Calculated properties

| formula | symmetry | case | method | remark | result | expt. |
|---|---|---|---|---|---|---|
| Ag2HgPbS2Te2 | C2 | +2% uniaxial strain along [010] | r2SCAN | - | average DOS within approximately ±0.2 eV of the Fermi level 0.170 states/eV per atom; strain-induced change in total energy 0.669 meV per atom; σ (uniaxial, tension positive) 0.374 GPa | - |
| Zn2AlNSe2 | Cmc21 | - | HSE06 | - | ΔHf -0.85 eV/atom | - |
| monoclinic Ba₂BiTaO₆ | - | -4.5% uniaxial strain parallel to [010] | GLLB-SC | - | average electron effective mass 0.58 mₑ | - |
| alpha-cristobalite silicon dioxide | P4₁2₁2 | shear strain of +4.5% between the [001] and [100] directions | sX-LDA | doubtful: the cell may not be fully relaxed | calculated band gap Eg 7.04 eV | unstrained SiO2 (quartz, P3121): band gap = 9.0 eV (approximate) |